Crystal  Symmetry  System  Functional  Formation enthalpy [eV]
LaP₅  P2₁/m  neutral La vacancy (V_La), 2e site (0.12, 0.25, 0.47), under La-rich conditions  r2SCAN  6.19
Gd7O12  R-3  neutral O vacancy, site 18f at 0.04 0.22 0.4, O-rich  r2SCAN  0.18